Simulation summary

surface reaction CHCHCHCHCH* + O* ⟶ CHCHCCHCH* + OH* on the Mo(110) slab
functional: optB88-vdW//rev-vdW-DF2
remark: not checked against measurements
reaction energy with each species adsorbed separately: 0.70 eV

NH3(a) + Br(a) → NH2(a) + HBr(a) reaction on the Si-terminated (10-11) slab of hexagonal MoSi2
functional: optB88-vdW//rev-vdW-DF2
remark: not checked against measurements; the surface itself rearranges
reaction energy with each species adsorbed separately: 0.81 eV

glassy TiO2, reaction Ti-O + H2 → Ti-H + H-O of one molecule with one Ti-O bond, at one representative 2.22 Å Ti–O bond, attacked Ti coordinated by 6 O, leaving O by 4 Ti at 101°, 109° and 141° to that bond
functional: PBE0-D3(BJ) on r2SCAN+rVV10 geometries
remark: the same calculation in r2SCAN+rVV10 missed its lab check on reaction energies; a learned potential made the glass; other bonds change too; the search is unsure in glasses with a metal; reducing the cations instead may be far more favourable; includes a lasting rearrangement of the glass
Δ_rE relative to the infinitely separated molecule and glass, negative if exoergic: 1.61 eV

low-cristobalite SiO2(101) carrying 4.9 single (non-geminal) silanols per nm², reaction O-[C3H9Si]* + Ru(EtCp)2 → O-Ru(EtCp)* + [C3H9Si]EtCp (Ru(EtCp)2 = bis(ethylcyclopentadienyl)ruthenium) at a full inhibitor layer of (dimethylamino)trimethylsilane (bound by SiMe3(NMe2) + H* → SiC3H9* + C2H7N; 2.5 per nm²), less one molecule per cell,, supercell area of 1.63 nm²
functional: ωB97M-V//r2SCAN+rVV10
remark: not checked against measurements
E(adsorbed products) − E(separated reactants): 2.60 eV

bare MgO(100), etch step COF2(g) → COF (on 1 Mg and 1 O) + F (on 2 Mg) (COF2 breaking its C-F bond), 1.41 nm² cell
functional: rev-vdW-DF2//r2SCAN+rVV10
remark: not checked against measurements; the product is barely a minimum
relative energy of the product (separated reactants = 0): -0.66 eV

reaction RuO(cymene)* → Ru(cymene)* + O* on Ru(0001), cymene: p-cymene
functional: RPBE//rev-vdW-DF2
remark: this method puts whole depositions too far uphill
reaction energy with each species adsorbed separately: -0.52 eV

splitting of CH3CO* into co-products CH3* and CO* on the (211) face of iridium
functional: rev-vdW-DF2
remark: not checked against measurements
reaction energy with each species adsorbed separately: -0.80 eV

AlCl* dissociation to Al* and Cl* on the W(110) surface
functional: optB88-vdW//rev-vdW-DF2
remark: this method puts whole depositions too far uphill
reaction energy with each species adsorbed separately: -0.08 eV

glassy As2Se3, reaction As-Se + H2O → As-OH + H-Se of one molecule with one As-Se bond, attack at the As of one AsSe3 unit, 2.5 Å bond taken as typical, leaving Se shared by 2 As with a bridging angle of 88°
functional: rev-vdW-DF2 on r2SCAN+rVV10 geometries
remark: the same calculation in r2SCAN+rVV10 missed its lab check on reaction energies; a learned potential made the glass; the attacked bond doesn't fully break
Δ_rE relative to the infinitely separated molecule and glass, negative if exoergic: 0.75 eV

CH2CNCH2* → CH2CN* + CH2* reaction on silicon-terminated IrSi(011) (axes b < a < c)
functional: r2SCAN+rVV10//rev-vdW-DF2
remark: not checked against measurements
reaction energy with each species adsorbed separately: -0.55 eV

reaction C2H2* → 2 CH* on Al-terminated θ-CuAl2(001)
functional: r2SCAN+rVV10//rev-vdW-DF2
remark: not checked against measurements
reaction energy with each species adsorbed separately: -0.84 eV

amorphous Si3N4, surface groups: 4.3 NH2/nm² + 4.3 NH/nm², reaction [CHO2]* + MoO2Cl2 → Cl* + [CHO2]MoO2Cl at a full inhibitor layer of HCOOH (bound by HCOOH + NH2* → CHO2* + NH3; 4.3 per nm²), less one molecule per cell,, supercell area of 1.16 nm²
functional: rev-vdW-DF2//r2SCAN+rVV10
remark: not checked against measurements; its edge-sharing tetrahedra may be unusually reactive; one patch of a glass that a learned potential made; the separated products may be too high; the slab has a lower form
energy of the separated products relative to the separated reactants: 0.54 eV